First-principles data

Within LDA, rocksalt MgO with 4 B_Mg and 2 V_Mg per 16 f.u. (lowest-energy config. found, stress = 0, SG Cm, pseudocubic a ≤ b ≤ c) (remark: the same calculation in PBEsol on the r2SCAN+rVV10 structure missed its lab check; the rock-salt cell is partly reconstructed) is found to have an electronic dielectric constant along a of 2.82, an optical dielectric constant along the b axis of 2.82 and a clamped-ion dielectric constant in the c direction of 2.85. Within PBEsol on r²SCAN+rVV10 geometries, NaCl-type CaO with 2 Mg substituted for Ca per 16 formula units (one quasi-random cell, stress-free, space group Fmmm, pseudocubic axes a ≤ b ≤ c) (remark: this method missed its lab check) is found to have an electronic dielectric constant along a of 3.82, an optical dielectric constant along the b axis of 3.82 and a clamped-ion dielectric constant in the c direction of 3.82.